Computed values

When a peroxo species hosting self-trapped holes (charge state +2) in amorphous In-Ga-Zn-O (cation composition 1:3:2) (on atoms up to a few Å from a valence-band-edge O atom initially bound to Ga at 1.84 and 1.86 Å and to Zn at 1.97 Å, Fermi energy at the conduction band edge, with respect to the perfect film) is calculated with HISS (remark: a learned potential made the glass; not checked against measurements, and a related check on crystals missed; one site in one model), the ΔE_f (charge +2) is 5.04 eV.

When a surface Ta atom (bonded to 5 N, and to F and Mo of the adsorbate; 0.2 Å below the adsorbate-free surface's top heavy atom) beside reacted MoF6 (split into F5Mo (on N and Ta) and F (on Ta)) on clean cubic TaN(100) in a distorted geometry (adsorbate coverage of 0.65 per nm²) is calculated with r²SCAN on r²SCAN+rVV10 geometries (remark: the thin slab distorts; the surface is metastable, as it has a lower form; other products may be lower), the initial-state Bader charge of Ta (no core hole) is 2.15 e and the Ta Bader charge (core-hole state, incl. hole charge) is 1.74 e.

When a freestanding nanowire (growth direction [100], diameter 1.06 nm) of rhodium silicide in P2_13, cubic (32-atom Rh16Si16 repeat unit) is calculated with PBEsol on rescaled r²SCAN geometries, the DOS at E_F is 0.320 states/(eV atom).

When Cp adsorbed on Sc/Si-terminated ScSi(010) (axes c < a < b) is calculated with rev-vdW-DF2, the shortest interfacial C–Sc bond, adsorbate C to surface Sc is 2.51 angstrom and the carbon–carbon bond length in the adsorbate is 1.42 angstrom.

We ran LAK on r²SCAN geometries on a Ga atom (with a share of the trapped electrons; neighbours O at 1.86, 1.91 and 1.91 Å; nearest metal Ga at 2.57 Å; 1.65 Å from the defect) at an O vacancy (charge 0; the missing O was bonded to 2 Ga and 1 Zn; nearest metals Ga at 1.4 Å, Ga at 1.7 Å, Zn at 2.0 Å, Zn at 3.0 Å and In at 3.2 Å) in In-Ga-Zn oxide (amorphous, 2:1:2 metal atomic ratio) (remark: such values missed their lab check; a learned potential made the glass) and found that its ⁷¹Ga quadrupole coupling constant (C_Q) is 14.0 MHz and its η_Q is 0.71.

When the etch reaction NiCl2(s) + CNCH3(g) → NiCl2(CNCH3)(g) of solid NiCl2 in R-3m is calculated with HSE06-D3(BJ)//r²SCAN+rVV10 (remark: only r2SCAN+rVV10 has a lab check's verdict; another spin state is close in energy), the total reaction energy per atom removed is 1.32 eV.

We ran r²SCAN with spin–orbit coupling + Boltzmann transport with a constant relaxation time on LaPd in Cmcm, orthorhombic (r2SCAN-optimized geometry with lattice parameters a < c < b) (remark: the same calculation in r2SCAN missed its lab check on Hall coefficients for a constant mean free path) and found that its low-field Hall coefficient R_0 for H ∥ a at T = 295 K is -1.42 ×10⁻¹⁰ m³/C, its ordinary low-field Hall coefficient R_H for B ∥ b at 295 K (negative for electrons) is 0.505 ×10⁻¹⁰ m³/C, its initial slope dρ_H/dB of the ordinary Hall resistivity at 295 K for B ∥ c (negative if electron-like) is -0.542 ×10⁻¹⁰ m³/C and its low-field ordinary Hall constant at 295 K, averaged over field directions (positive if hole-like) is -0.484 ×10⁻¹⁰ m³/C.

When CH3CH adsorbed on W(110) is calculated with RPBE//rev-vdW-DF2 (remark: the same calculation in rev-vdW-DF2 missed its lab check), the reaction energy of formation from gaseous CH4 and gaseous H2 is 1.48 eV.

When a C atom (in C2H6Ga; bonded to 3 H and Ga; one of 2 alike) of reacted GaMe3 (split into C2H6Ga (on Si) and CH3 (on Si)) on Si(100)-p(2×2) (clean, buckled dimers) (adsorbate coverage of 0.85 per nm²) is calculated with r²SCAN+rVV10 (remark: other products may be lower), the C–H bond length is 1.09 angstrom, the C–Ga bond length is 1.96 angstrom and the height relative to the topmost heavy atom of the surface before adsorption is 3.0 angstrom.

When an O atom (bonded to 2 In and 1 Ga; to 3 In and 1 Ga without the defect; 3.09 Å from the defect) at interstitial H (charge -1; as a hydroxyl; nearest metals Zn at 2.6 Å, Ga at 2.6 Å, In at 2.8 Å, Ga at 2.9 Å and Zn at 3.3 Å) in amorphous In-Ga-Zn oxide (In:Ga:Zn = 3:2:1) is calculated with LAK on r²SCAN geometries (remark: such values missed their lab check; a learned potential made the glass; metals trap two of the electrons, and in HSE06 such forms are almost never as stable as charge +1; includes a lasting rearrangement of the glass), the ¹⁷O NMR quadrupolar coupling parameter C_Q is 3.20 MHz.

We ran HSE06 on r²SCAN geometries on a Zn atom (bonded to 4 O and 1 H; to 4 O without the defect; 1.77 Å from the defect) at an O vacancy holding one H (charge +1; as H on metal; the missing O was bonded to 1 In, 1 Ga and 2 Zn; nearest metals Zn at 1.7 Å, Zn at 1.8 Å, Ga at 2.1 Å, In at 3.0 Å and Zn at 3.2 Å) in amorphous InGaZnO4 quenched at 3 K/ps (remark: such values missed their lab check; a learned potential made the glass; includes a lasting rearrangement of the glass; the sign means little, as η is near 1) and found that its zinc-67 quadrupolar coupling C_Q is 10.9 MHz.

We ran r²SCAN+rVV10 on the reaction Mo(CO)6 → Mo(CO)5* + CO at a full inhibitor layer of butylamine (bound by BuNH2 + OH* → C4H10N* + H2O; 3.6 per nm²) on amorphous Al2O3 with 7.2 OH per nm² (1.11 nm² cell) (remark: not checked against measurements; one patch of a glass that a learned potential made; the slab has a lower form) and found that its ΔE_r for forming the adsorbed products from the non-interacting reactants is 0.66 eV.

When the 180° wall between polar domains on the (10-10) plane of wurtzite Al0.667Ga0.333N (zigzag-type IDB*, one random solid-solution snapshot, N = 216 sites) is calculated with r²SCAN+rVV10, the single-domain lattice constant a is 3.126 angstrom and the unit-cell edge c of a single domain is 5.048 angstrom.

When a Si atom (in C3H9Si; bonded to 3 C, and to Ir of the surface) of the adsorbed product of the step SiHMe3 → SiMe3* + H* on bare Ir(111) (coverage 0.98 per nm²) is calculated with PBEsol ΔSCF on r²SCAN+rVV10 geometries (remark: its lab check passed, but had no case like this; the product may have lower forms), the Si 2p3/2 core-level binding energy relative to E_F (calibrated against one experimental peak) is 98.89 eV.

We ran DFT-r2SCAN on P substituting for Co at the coincidence interface of Si-terminated CoSi2(111) with β-Si3N4(0001) (interfacial solute density of one atom per 0.49 nm², 4:1 surface cells in coincidence at 0°, Si3N4 side strained by -1.2% and -1.2%) (remark: not checked against measurements; an idealized interface, with no sites tried inside the Si3N4; the fracture surfaces are metastable) and found that its substitutional-solute segregation energy to the CoSi2 fracture surface from bulk CoSi2 (negative for favorable segregation) is -1.14 eV.

When solid Co(cod)(C5H5) (4 formula units per primitive cell of the P21/c molecular crystal) is calculated with rev-vdW-DF2, the ρ is 1.561 g/cm^3, the unique-axis lattice constant is 7.270 angstrom and the lowest non-acoustic phonon frequency at the Gamma point is 39 1/cm.